Within r2SCAN with HSE06 band edges, SrLaInO4 (space group Pca2_1) is found to have a p type limit above valence band of 1.55 eV and a n type limit below conduction band of 1.49 eV. Within r²SCAN, the (20-1) surface of Ti8S3 (space group C2/m) (ending in S over TiS) is found to have a work function of 4.07 eV.